First-principles data

An ordered monolayer of the phosphonic acid C6H7O3P (R-PO(OH)2 → RPO3H* + ½ H2, R = phenyl) on pristine (110) facet of Cu (4.46 molecules/nm², 2 per cell) was studied in r²SCAN+rVV10 on rev-vdW-DF2 geometries (remark: this kind of calculation missed its lab check; such changes were mostly too negative; a thicker slab binds a little more weakly; a proton has passed between the heads, so the equation gives their average form), where its work function change upon coating equals -1.31 eV.
Within HSE06 on r²SCAN geometries, an In atom (neighbours O at 2.07, 2.16, 2.21 and 2.52 Å; H at 1.76 Å; nearest metal Ga at 3.08 Å; 1.76 Å from the defect) at an O vacancy holding one H (charge +1; as H on metal; the missing O was bonded to 2 In and 1 Zn; nearest metals In at 2.1 Å, Zn at 2.5 Å, Zn at 2.6 Å, In at 2.7 Å and Zn at 3.2 Å) in amorphous 2:1:2 indium-gallium-zinc oxide (remark: such values missed their lab check, which had only other elements; a learned potential made the glass) is found to have a ¹¹⁵In C_Q of -408 MHz and a η (EFG) of 0.16.